First-principles data

1. tetragonal Ag<sub>6</sub>GeSO<sub>8</sub> (No. 141), point defect Mg<sub>Ag</sub> (4-fold site), 1 in 12: HSE06 (remark: doubtful) calculated largest E<sub>g</sub> near the Fermi energy 0.677 eV
2. beta-aluminum titanate, point defect Ir<sub>Al</sub>, 1 in 12: LDA (remark: doubtful) calculated largest E<sub>g</sub> near the Fermi energy 1.510 eV